Within RPBE, IrPd2Al2Bi (space group #129) (compare: mixture) is found to have a volume in RPBE of 18.02 Å³ per atom and a formation energy in RPBE of -0.680 eV per atom.
Ba3Nb8HO13 (space group #65) (compare: mixture) was studied in RPBE, where its volume in RPBE equals 13.85 Å³ per atom and its formation energy in RPBE equals -2.194 eV per atom.
BaSc4Ru2Sn (space group #63) (compare: mixture) was studied in RPBE, where its volume in RPBE equals 25.06 Å³ per atom and its formation energy in RPBE equals -0.534 eV per atom.
CsNb2O4 (space group #25) (compare: mixture) was studied in RPBE, where its volume in RPBE equals 16.98 Å³ per atom, its formation energy in RPBE equals -2.189 eV per atom and its largest moment on an atom in RPBE equals 0.00 μB.